According to transition-state theory on r²SCAN+rVV10, the reaction O-H* + RuO4 → O-RuO3(OH)* at a full inhibitor layer of trimethoxy(propyl)silane (bound by Si(nPr)(OMe)3 + H* → SiC5H13O2* + CH4O; 2.8 per nm²) on amorphous SiO2 with 4.1 OH per nm² (1.45 nm² cell, gas at 10 Pa) (remark: not checked against measurements; an unconfirmed saddle; one patch of a glass that a learned potential made; the product can fall back, so it assumes a further step that takes 1 s; the slab has a lower form; with estimated vibrations) has a base-10 logarithm of the per-site net rate in s⁻¹ at 150 °C, assuming no competing reactions of -27.7, a base-10 logarithm of the per-site net rate in s⁻¹ at 250 °C, assuming no competing reactions of -24.7 and a base-10 logarithm of the per-site net rate in s⁻¹ at 350 °C, assuming no competing reactions of -22.7.